## α-AlF₃ [R3̄c], substitutional Ge on the Al site
HSE results
remark: this method missed its lab check
q_max (stable charge states): 1 e
minimum stable charge q_min: -1 e

## gaseous SnH3(OMe), name: trihydrido(methoxo)tin
ωB97X-D3(BJ) results
largest H–Sn–O bond angle: 107 degrees

## surface reaction Mo(C₆H₆)(NH₃)(ads) → Mo(NH₃)(ads) + C₆H₆(ads) on Mo/N-terminated β-Mo₂N(001)
r2SCAN+rVV10//rev-vdW-DF2 results
remark: this method puts whole depositions too far uphill; close to its periodic image, so may depend on the cell's size
energy of reaction with all species adsorbed separately: -0.33 eV

## *Ta(CH₃)₂(NH₂)Cl₂ + *H → *Ta(CH₃)(NH₂)Cl₂ + *CH₄ step over N-terminated ε-phase TaN(101̄1)
harmonic transition-state theory on rev-vdW-DF2 results
remark: this method missed its lab check on barriers
log₁₀(k_1/s⁻¹), forward step, per site with θ = 1 for each adsorbed reactant, T = 200 °C: -1.5
log₁₀(k_1/s⁻¹), forward step, per site with θ = 1 for each adsorbed reactant, T = 300 °C: 1.1
log₁₀(k_1/s⁻¹), forward step, per site with θ = 1 for each adsorbed reactant, T = 400 °C: 2.9
300 °C reverse rate constant per site at unit coverages, log10(k/s⁻¹): -1.7

## clean (001) surface of C54-type TiSi₂, 3-hexyne adsorbed, 1.57 nm² cell
r2SCAN+rVV10 results
remark: not checked against measurements; the adsorbed molecule has a nearly broken bond; the slab has a lower form
energy change on adsorption of the intact molecule (negative if bound): -3.01 eV

## theta-Al₂O₃, oxygen–aluminum divacancy, charge 0, spin 1/2, on the Al site with 4 O at a mean 1.77 Å and the O site with 3 Al at a mean 1.83 Å, about Cs symmetry, nucleus: Al with 4 O at 1.75 to 1.81 Å, 3.13 Å from the atom with the most spin, mean of 2 alike
r2SCAN on HSE06 geometries results
remark: the isotropic part lacks core polarization
isotropic component of the aluminum-27 hyperfine interaction: -1.11 MHz
²⁷Al dipolar hyperfine coupling b (A_∥ = a_iso + 2b): 0.56 MHz

## Cu on Rh(111)-supported pseudomorphic bilayer Ru (one adatom)
transition-state theory on r2SCAN+rVV10 with PBEsol's prefactor results
remark: not checked against measurements; the slab's magnetism may be an artefact; the added element's arrangement is assumed; only a scale, as the barrier is under 3 kT
surface-diffusion hop rate per path, lowest-barrier direction, 250 °C: 1.6e+11 s⁻¹
surface-diffusion hop rate per path, lowest-barrier direction, 400 °C: 2.7e+11 s⁻¹

## the gas-phase protolysis Rh(acac)3 + HI → Rh(acac)2I + Hacac, Hacac: acetylacetone (enol), acac: acetylacetonate
PW6B95-D3(BJ)//ωB97X-D3(BJ) results
remark: the same calculation in ωB97M-V missed its lab check on transition metals' reaction enthalpies
molar reaction enthalpy Δ_rH at T = 298 K: 17.2 kJ/mol

## the aqueous cleavage of the Si-O bond of Si(OH)F2-OSiH3 (a cluster model of SiO2) by two HF, 3 further explicit waters, etchant at 1 mol/L, its parts already together, associative path
PBE0-D3(BJ)/SMD//B3LYP-D4 results
remark: this method missed its lab check; in ωB97M-V/SMD it lies below a neighboring minimum, so is no barrier from that side
Gibbs energy ΔG of transition state 3 (involving 4 hydrogen transfers) at 25 °C referenced to the reactants at infinite separation: 29.2 kJ/mol
G(TS5) − G(separated reactants) for H transfer at 25 °C: 8.8 kJ/mol

## amorphous oxide of In and Ga in the atomic ratio 3:1, O atom (bonded to 3 In and 1 Ga; 3.07 Å from the defect) at interstitial H (charge +1; as a hydroxyl; nearest metals In at 2.4 Å, Ga at 2.6 Å, In at 2.7 Å, In at 2.9 Å and Ga at 3.2 Å)
LAK on r2SCAN geometries results
remark: such values missed their lab check; a learned potential made the glass
¹⁷O QCC (C_Q): 0.98 MHz

## decomposition of chemisorbed or physisorbed CH₃N to surface-bound CH₂N and H on Al/Rh-terminated RhAl(110)
RPBE//rev-vdW-DF2 results
remark: not checked against measurements
energy of reaction with all species adsorbed separately: 0.20 eV

## Si, substitutional Ni atom, net spin 1 μB at charge -1 and 2 μB at charge -2
HISS results
remark: the spin is unsure
configuration coordinate displacement ΔQ for the -1/-2 transition: 1.73 amu^½ Å
max. atomic displacement, -1/-2: 0.10 Å

## F-43m InAs with [Sn_In] = 1.1×10²¹ cm⁻³ (6.25% of In sites), periodic array of neutral dopants, at the undoped r2SCAN+rVV10 lattice, no spin-orbit coupling
HSE06 on r2SCAN geometries results
remark: not checked against measurements
electron–dopant scattering potential (rms matrix element × cell volume) for states 1.03 Å⁻¹ apart and 1.19 eV from the band edge: 89 eV Å³

## dissociative attachment process e + WHF₄ → H + WF₄⁻ in the gas phase
B2GP-PLYP-D3(BJ)//ωB97X-D3(BJ) results
remark: not checked against measurements
thermochemical threshold at 0 K: 0.26 eV

## gaseous SnMeBr3, name: tribromo(methyl)tin
binary-encounter-Bethe (BEB) theory on Hartree-Fock orbitals with an ωB97M-V threshold results
remark: not checked against measurements
maximum total electron-impact ionization cross section: 17.9 Å²
E(σ_max) for electron-impact ionization: 63 eV

## a-In–Ga–Zn–O with cation ratio In:Ga:Zn = 1:2:1, Ga atom (bonded to 5 O; 3.30 Å from the defect) at interstitial H (charge -1; as H on metal; nearest metals Zn at 1.6 Å, In at 2.2 Å, Ga at 2.2 Å, Ga at 3.3 Å and Zn at 3.6 Å)
r²SCAN results
remark: such values missed their lab check; a learned potential made the glass; usually not the lowest form at this charge; includes a lasting rearrangement of the glass
quadrupole interaction constant C_Q of the ⁷¹Ga nucleus: -14.0 MHz
η_Q: 0.50

## an isolated pair of neutral S and Cl atoms, lowest electronic state found, positive if the Cl end is positive
scalar-relativistic r2SCAN results
μ at 1.6 Å separation: 0.96 D
μ at 1.8 Å separation: 0.54 D

## splitting of YH(g) into atomic yttrium and atomic hydrogen
CCSD(T)//ωB97X-D3(BJ) results
remark: not checked against measurements; an atom's spin-orbit lowering may be too small
bond dissociation energy (BDE) at 0 K: 2.85 eV

## α-In₂Se₃-structured bilayer In₂S₃ with cation coordination 4-6-6-4 and site sequence AbBcA BaCcB from bottom to top, sites lettered from the bottom, anions in capitals, in an applied vertical field D/ε0, positive upward, atoms held fixed
LDA results
remark: not checked against measurements
out-of-plane electronic polarisability per unit area over ε_0 (gradient of the potential step against field): 15.78 Å

## hydrogenated amorphous silicon carbonitride (SiCN:H) with 39% H (modelled as Si36N22C28H54), one HCl molecule, at one cell's lowest site, centred 2.27 Å from the nearest atom of the undisturbed glass, closest contact H to C 2.06 Å
r2SCAN on r2SCAN+rVV10 geometries results
remark: not checked against measurements; the glass is a bond-switching model; for the intact gas, which may also react with the glass
solution energy (relative to the free gas, negative if bound): -0.12 eV

## the gas-phase ligand exchange MoCl5 + Zn(C2H5)2 → Mo(C2H5)Cl4 + Zn(C2H5)Cl
ωB97X-D3(BJ) results
length of the newly formed Mo–C bond in the first product: 2.11 Å
Mayer bond order (MBO) of the newly formed Mo–C bond in the first product: 1.02
Hirshfeld stockholder charge on the first product's molybdenum atom: 0.64 e
interatomic distance R(Zn-Cl) of the newly created bond in the second product: 2.11 Å
Mayer bond index for the Zn-Cl bond formed in the second product: 1.02
Hirshfeld (stockholder) charge on the second product's Zn atom: 0.50 e

## amorphous InGaZnO4 (cooled at 270 K/ps), Ga atom (with a share of the trapped electrons; neighbours O at 1.84, 1.96 and 1.99 Å; nearest metal Ga at 2.46 Å; 3.64 Å from the defect) at interstitial H (charge -1; as a hydroxyl; nearest metals Zn at 2.6 Å, In at 2.6 Å, In at 2.7 Å, Ga at 3.0 Å and In at 3.4 Å)
r²SCAN results
remark: such values missed their lab check; a learned potential made the glass; metals trap two of the electrons, and in HSE06 such forms are almost never as stable as charge +1
quadrupole interaction constant C_Q of the ⁷¹Ga nucleus: 22.2 MHz
η_Q: 0.23

## HfF(NH₃)⁺ + F + 2e⁻ channel in electron ionization of gaseous HfF₂(NH₃)
ωB97M-V//ωB97X-D3(BJ) results
remark: not checked against measurements; the spin-orbit correction may lower a closed shell slightly too much; spin-contaminated
thermochemical threshold at 0 K: 12.58 eV

## beta-Si3N4 [P63/m], vacancy of N next to a vacancy of Si, on the N site with 3 Si neighbours at a mean 1.73 Å, net spin 1 μB at charge -2 and 0 μB at charge -3
HSE results
remark: one charge is never the lowest (negative U); such barriers missed their lab check, and real ones can be far lower
classical electron-capture energy barrier from the crossing of the configuration-coordinate curves, initial charge -2: 1.70 eV
Marcus activation energy for electron capture by the defect in charge state -2: 2.14 eV
Marcus barrier height for hole trapping at the defect with charge -3: 0.81 eV